Simulation summary

[hybrid DFT (HSE06)] Li4BN2(N3) (C2/m): ΔHf = -0.51 eV atom⁻¹
[r2SCAN+rVV10] titanium sulfide (TiS) (P63/mmc, hexagonal): mass density = 4.52 g/cm^3, energy above the convex hull of competing phases = 66 meV/atom, cohesive energy Ec = 5.63 eV atom⁻¹, DOS(EF) = 0.68 per eV per atom; vs measured: density 4.46 g/cm³ (hexagonal, theoretical density)
[DFT (r2SCAN)] Nb4NiSn2Si (I4/mcm): transport spin polarisation Pt (negative for minority spin) = 7 %, lowest plasma frequency ωp along any direction = 1.63 eV, max. eigenvalue of the ωp tensor = 2.26 eV, bulk resistivity times mean free path, ρ0λ = 37.6 10⁻¹⁶ Ω m², resistivity × electron MFP, best axis = 27.2 10⁻¹⁶ Ω m², resistivity times electron mean free path along the axis where the product is largest = 46.4 10⁻¹⁶ Ω m²
[r2SCAN+rVV10, for the best-conducting or the mean polarisation] Ti2CS (P63/mmc): lowest plasmon energy for the most conductive or the average polarisation = 9.53 eV
[DFT (r2SCAN)] CdBeSi2O6 (C222): atomic volume = 12.7 Å³ per atom
[DFT (r2SCAN)] IrO2F (C2/c, monoclinic): computed VBM–CBM gap = 0.00 eV
[DFT (r2SCAN)] Li2NiPb intermetallic (F-43m, cubic): net magnetization = 0.00 μB/atom
[DFT (r2SCAN)] La2MgSi2Te2 (P-3m1, trigonal): bulk resistivity at room temperature = 40.2 μΩ-cm
[DFT (r2SCAN)] AlB2 (P6/mmm): attenuation length at a wavelength of 30.4 nm from time-dependent DFT = 75.4 nm, attenuation length at a wavelength of 58.4 nm from time-dependent DFT = 11.5 nm, TDDFT reflectance at 30.4 nm = 0.76 %, TDDFT reflectance at 58.4 nm = 31.8 %
[DFT (r2SCAN)] zirconium nitride (Zr2N) (I41/amd, tetragonal): ΔHf = -1.37 eV atom⁻¹
[DFT (r2SCAN)] C15 NaPt2: width of the hyperbolic energy window = 0.00 eV, CIELAB chroma = 8, CIE 1976 lightness (L*) = 89, colour coordinate a* = -2, CIELAB yellow-blue coordinate b* = 7, smallest eigenvalue of the plasma frequency tensor = 5.55 eV
[hybrid DFT (HSE06)] Zr(SO4)2 (P-3m1, trigonal): computed minimum direct band gap = 5.57 eV
[DFT (r2SCAN)] Ca6PbSBr6Cl6 (R-3), temperature: 300: largest principal value of the r2SCAN BTE lattice thermal conductivity tensor at 300 K = 0.94 W/m-K, κ_lat along the lowest-conductivity axis (T = 300 K, BTE, r²SCAN) = 0.77 W/m-K, ratio of maximum to minimum directional lattice thermal conductivity at 300 K from the Boltzmann transport equation with the r2SCAN functional = 1.23, κL (avg., isotopically pure, 300 K, r2SCAN-BTE) = 0.83 W/m-K, mean relative phonon linewidth at 300 K (r2SCAN) = 3.4 %, wave-like tunneling fraction of the lattice thermal conductivity at 300 K calculated with r2SCAN = 23 %
[DFT (r2SCAN)] RbLi2Au3Bi2 intermetallic (R-3m, rhombohedral): net magnetization = 0.00 μB/atom
[DFT (r2SCAN)] La2GeI2 (P-3m1, trigonal): r2SCAN high-frequency relative permittivity = 10.48
[DFT (r2SCAN)] Na2AgSbS3 (Cm, monoclinic): r2SCAN high-frequency relative permittivity = 5.28
[DFT (r2SCAN)] barium aluminum silicide (Ba4AlSi3) (Amm2, orthorhombic): atomic volume = 33.3 Å³ per atom
[Boltzmann equation in PET-MAD (on a structure that the potential relaxed and DFT didn't)] sodium palladium oxide (Na2PdO3) (C2/m, monoclinic), temperature: 300: MLIP-BTE mean free path Λ50 at 50% thermal conductivity accumulation at 300 K = 29.4 nm
[DFT (r2SCAN)] thallium boride (TlB6) (Pm-3m, cubic): ΔHf = 0.25 eV atom⁻¹
[DFT (r2SCAN)] Ag2In3Pb intermetallic (Fmm2, orthorhombic): ΔHf = -0.01 eV atom⁻¹
[r2SCAN+rVV10] L10 PtZn (P4/mmm, tetragonal): net magnetization = 0.00 μB/atom
[r2SCAN+rVV10] mercury oxide (Hg9O) (R-3m, rhombohedral): ΔHf = -0.04 eV atom⁻¹
[r2SCAN+rVV10] lithium calcium germanide (LiCaGe2) (Pnma, orthorhombic): mass density = 3.85 g/cm^3, energy above the convex hull of competing phases = -14 meV/atom, cohesive energy Ec = 3.58 eV atom⁻¹, DOS(EF) = 0.32 per eV per atom
[r2SCAN+U] Ca2CrSbO6 (P21/c, monoclinic): electron effective mass m* = 1.17 m0